HSE run on CsLiZnO2 (space group I-4m2) finished: computed band gap Eg = 4.15 eV
r²SCAN run on MnFe4Al8 (space group #121) finished: computed band gap Eg = 0.00 eV
HSE run on YWN3 (space group Pna21) finished: computed band gap Eg = 1.67 eV
r²SCAN run on ZrAuAl (space group P63/mmc) finished: computed band gap Eg = 0.00 eV